DFT results

1. Sn4Ni3(0001) surface in R-3m, d_slab = 8.7 Å: optB86b-vdW work function 4.04 eV
2. Ga6InP2As5 in Cm, As_Ga^0 (site 1 of 6), 28-atom supercell: r2SCAN mean outward shift of the defect site's first shell of neighbours 0.137 Å, largest shift of a host atom 0.165 Å
3. ZnPt3La4 in Pmm2, V_Pt^0 (site 3 of 3), 32-atom supercell: HSE06 density of states within about 0.4 eV of the Fermi level 0.693 states/eV per atom
4. two-layer pseudowollastonite (CaSiO3), vanadium on the Si site (site 1 of 2), 1 out of 6: r2SCAN net spin moment of the cell 1 μB, largest spin moment on one atom 0.772 μB
5. Cu2TiHfGe4 in P4mm: MVS density of states within about 0.4 eV of the Fermi level 0.383 states/eV per atom
6. ZnCdMg2Se4 in P3m1, V_Cd^0, 32-atom simulation cell, with respect to the elemental phases: LDA (remark: doubtful: it includes the strain energy of another functional's geometry) formation energy 3.42 eV
7. ScGeTe, (100) surface slab, approximately 10 Å thick, indexed in the ordered unit cell, with Se on the outermost Te sites: HSE06 (remark: doubtful) density of states within about 0.2 eV of the Fermi level 0.258 states/eV per atom
8. Cd6SSe4Te(100) surface in C2, d_slab = 6.5 Å: r2SCAN ionization energy 5.81 eV
9. CoCuBaF6 in C2: r2SCAN largest spin moment on one atom 2.835 μB
10. Cu2Ni3Ru(11-20) surface in P3m1, d_slab = 3.8 Å: HSE06 theoretical band gap 0.00 eV
11. Heusler Fe2MnSi: HSE12s density of states within about 0.4 eV of the Fermi level 0.590 states/eV per atom, spin polarisation near the Fermi level -62.55 %, largest spin moment on one atom 3.307 μB
12. Pb6Ba2Se5S3 in I4/mmm: HSE06 (remark: doubtful: the cell and its end members may not have kept one structure) energy of mixing from BaPb3S4 and BaPb3Se4 in the P4/mmm structure 11.45 meV/atom
13. Rh3Cr in Pm-3m: PBEsol magnetic moment 0.29 μB per atom
14. RuSc2MgC in P4/mmm: r2SCAN lattice constant a 4.620 Å, lattice constant c 3.914 Å
15. AlCoLa2O6 in R-3: WC electron effective mass 1.39 electron masses
16. CuAgLa2 in Pmn2_1, Au_Ag, 1 out of 8: r2SCAN+D3(BJ)-ATM+SOC (remark: doubtful: it includes the strain energy of another functional's geometry) substitution energy -1.39 eV
17. HfNbTi3C5 in R3m, Zr substituting for Ti (site 3 of 3), 1 in 12: PBEsol substitution energy 0.31 eV
18. HfAu2Al in P63/mmc, (10-10) surface, 7.6 Å film: HISS work function 4.37 eV
19. IrFr3F6(110) surface in Fm-3m, d_slab = 6.8 Å: HSE06 (remark: doubtful: the cells may differ in a second way, such as a distortion that only some of them made, so their differences needn't come from the stated change) electron affinity 1.42 eV
20. Nb2CSe2 in C2/m: HSE06+D3(BJ) density of states within about 0.4 eV of the Fermi level 0.189 states/eV per atom
21. Al2O3(10-10) surface in P6_3/mmc, d_slab = 10.5 Å: LDA (remark: doubtful: it includes the strain energy of another functional's geometry) surface energy 1.81 J/m²; vs measured: Al2O3 (phase not stated): mean surface energy 0.905 J/m² (polycrystal)
22. GaAl3B4CN7 in P1, close pair: r2SCAN (remark: doubtful: the cells may differ in a second way, such as a distortion that only some of them made, so their differences needn't come from the stated change) interaction energy of the pair (negative for attraction) -4.198 eV
23. Co3Mo2Si4 in Imm2: r2SCAN volume 13.5 Å³ per atom
24. Ti2Si(10-10) surface in P-62m, d_slab = 11.8 Å: LDA density of states within about 0.2 eV of the Fermi level 0.980 states/eV per atom